Compound	Space group	System	Method	Mean Bi 4f7/2 core-level binding energy from core-hole calculations [eV]	Largest Bi 4f7/2 core-level shift between any two sites [eV]
Na₂SnBi	P4/mmm, No. 123	element: Bi	r2SCAN, with a core hole	156.27	0.00